| formula | case | theory | Hirshfeld spin population on the 2-dimethylaminoethoxo ligand |
|---|---|---|---|
| gaseous AlCl2(dmae)⁺ | doublet, cation of: dichloro(2-dimethylaminoethoxo)aluminium | ωB97X-D3(BJ) | 0.93 |